Computed values

compound; space group; method; bulk modulus B0 [GPa]; lab value
HfMg2O4; C2/m; PET-OMAD-S (machine-learned potential); 137; -
ordered In0.8Al0.2As; R3m; PBEsol; 58; -
ordered CuGaSe0.5S0.5Te; C2; HISS; 63; -
Ni2Rh3CoAl2; Fmmm; PET-OMat-S (machine-learned potential); 190; -
SnPt3S4Se2Te2; Cm; rVV10; 47; -
ordered InPSTe0.5Se2.5; P1; PBEsol; 20; -
SrGa2S2Se2; Cccm; SevenNet-l3i5 (machine-learned potential); 31; -
GaSeI; P21/m; rVV10; 18; -
ZnBaSrN2; I4mm; SevenNet-l3i5 (machine-learned potential); 50; -
SrWO4; P2/c; PBEsol; 86; SrWO4 (I41/a): bulk modulus = 64 GPa
ZnCu2I4; I-42m; PBEsol; 24; -
MgSnS3; R-3; rVV10; 66; -